DFT results

We ran PBE on tetragonal FeBe12 (space group I4/mmm) (using the Be12Ti cell parameters) (remark: doubtful) and found that its largest local magnetic moment (spin contribution) is 0.295 μB. We ran LDA on Sr3CdIrO6 (space group R-3c) (+0.8% biaxial strain in the (0001) plane) and found that its largest local magnetic moment (spin contribution) is 0.321 μB, its strain energy is 1.181 meV per atom and its average in-plane stress (σxx + σyy)/2 (tensile > 0) is 1.764 GPa.